Calculated properties

Zr4Al3 (P6/mmm), (0001) top surface, current along [11-20], single crystal with fully diffuse surfaces | r²SCAN + a Boltzmann size-effect model (remark: not checked against measurements; its bulk resistivity comes from a calculation that missed its lab check) | thin-film resistivity at 295 K (5 nm thick): 41.0 μΩ cm | thin-film resistivity at 295 K (10 nm thick): 35.6 μΩ cm | thin-film resistivity at 295 K (20 nm thick): 32.7 μΩ cm
amorphous Ga2O3, Ga atom (bonded to 5 O at 1.88 to 2.01 Å) (the 3rd highest in coupling of 3 such), defect-free, quenched sample 3 | LAK on r²SCAN geometries (remark: such values missed their lab check; a learned potential made the glass) | quadrupole coupling C_Q of ⁷¹Ga: -12.7 MHz
gaseous GaMe3, name: trimethylgallium (TMGa) | binary-encounter-Bethe (BEB) theory on Hartree-Fock orbitals with an ωB97M-V threshold (remark: not checked against measurements) | total electron-impact ionization cross section at 70 eV: 12.4 Å² | total electron-impact ionization cross section at 100 eV: 12.0 Å² | total electron-impact ionization cross section at 200 eV: 9.55 Å² | total electron-impact ionization cross section at 500 eV: 5.73 Å² | total electron-impact ionization cross section at 1000 eV: 3.55 Å²
amorphous InGaZnO$_{4}$, Ga atom (bonded to 4 O; 3.22 Å from the defect) at interstitial H (charge -1; as a hydroxyl; nearest metals Ga at 2.4 Å, Ga at 2.5 Å, Zn at 2.8 Å, Ga at 2.9 Å and Ga at 3.1 Å) | r2SCAN meta-GGA (remark: not checked against measurements; a learned potential made the glass; metals trap two of the electrons, and in HSE06 such forms are almost never as stable as charge +1; without the cell's charged background, about 0.2 eV higher per unit of positive charge; with the core hole its sign may differ) | initial-state Ga 1s binding-energy shift (relative to its element's mean in the defect-free film): 0.50 eV | initial-state Ga 1s binding-energy shift (relative to the same atom without the defect): 0.11 eV
Si, complex formed by a substitutional bismuth atom and fluorine in an interstitial position, charge 0, atom: Si with 1 F at 1.73 Å, 3 Si at 2.36 Å and 1 Bi at 2.75 Å, 1.7 Å from the defect | HSE06 ΔSCF on r²SCAN geometries (remark: such values missed their lab check; one k-point can split like atoms by about 0.3 eV; the frozen core may make Si's shifts 10 to 20% too large) | core-level Si 2p binding-energy shift (relative to the perfect crystal): 0.63 eV
wurtzite-structure AlN containing 16.7 at.% magnesium and 8.33 at.% tantalum relative to total cations, (0001) thin film, in-plane biaxial strain +1%, one Al$_{36}$Mg$_{8}$Ta$_{4}$N$_{48}$ quasirandom supercell, homogeneous ferroelectric switching along the path through the planar h-BN-like configuration | r²SCAN+rVV10 (remark: not checked against measurements) | switching barrier: 246.3 meV per formula unit | energy of the reversed state relative to the start, with the dopants left in place: 6.5 meV per formula unit | spontaneous polarization (half the charge switched along c): 122.0 μC/cm²
perovskite SrTiO3 with 1 La for Sr and 1 Al for Ti in 4 formula units, lowest arrangement found, (001) film at -2% biaxial strain, space group P2, pseudocubic axes a ≤ b | DFT-LDA (remark: not checked against measurements; for one orientation of the dopants) | lattice constant a: 3.749 Å | lattice constant b: 3.749 Å | lattice constant c: 3.906 Å | volume per formula unit: 54.89 Å³ | mean bond angle at the anions that join octahedra: 169.7 degrees
perovskite BaTiO3, (111) film at -2% biaxial strain, space group R3m, pseudocubic axes a ≤ b ≤ c | PBEsol on r²SCAN+rVV10 geometries (remark: not checked against measurements) | mean Born effective charge of O along a: -3.11 e | mean Born effective charge of O along b: -3.11 e | mean Born effective charge of O along c: -3.12 e
amorphous Ta2O5 with 4.7 OH per nm², reaction O-H* + Hf(OtBu)4 → O-Hf(OtBu)3* + tBuOH (Hf(OtBu)4 = tetrakis(tert-butoxo)hafnium), 1.27 nm² cell | optB88-vdW//r²SCAN+rVV10 (remark: r2SCAN+rVV10 missed its lab check on barriers; a higher saddle may lie on the way; a lower path may exist; crowded by its periodic images; one patch of a glass that a learned potential made; the slab has a lower form) | activation barrier (from the adsorbed state): 0.22 eV | transition-state energy (relative to the separated reactants): -2.45 eV
zinc blende Si$_{0.5}$Ge$_{0.5}$, tantalum at the silicon position, an ordered alloy, charge +1, atom: Si with 4 Ge at 2.42 to 3.11 Å and 1 Ta at 2.48 Å, 2.5 Å from the defect | r²SCAN ΔSCF (remark: such values missed their lab check; one k-point can split like atoms by about 0.3 eV; the frozen core may make Si's shifts 10 to 20% too large) | core-level Si 2p binding-energy shift (relative to the perfect crystal): 0.19 eV | initial-state part of the Si 2p shift (relative to the perfect crystal): 0.32 eV | final-state (screening) part of the Si 2p shift (relative to the perfect crystal): -0.13 eV
(001)Ge/Al$_{2}$O$_{3}$ structure, model's 80 Ge atoms bonded to four Ge in the Ge in a stack | PBEsol on HSE06 geometries (remark: atoms' shifts narrowly missed their lab check; one small model of the interface) | mean initial-state Ge 2p binding-energy shift (relative to the mean line inside the Ge): -0.02 eV | lowest initial-state Ge 2p binding-energy shift (relative to the mean line inside the Ge): -0.33 eV | highest initial-state Ge 2p binding-energy shift (relative to the mean line inside the Ge): 0.15 eV
third transition state in the aqueous cleavage of the Ta-O bond of TaO(OH)2-OTaO(OH)2 (a cluster model of Ta2O5) by two HF, 3 further explicit waters, etchant at 1 mol/L, its parts already together, a path on which the metal first binds the new group; at this point: 2 H transfers | B3LYP-D4/C-PCM | Ta-O distance (bond to the leaving group): 2.001 Å | magnitude of the imaginary frequency: 123 cm-1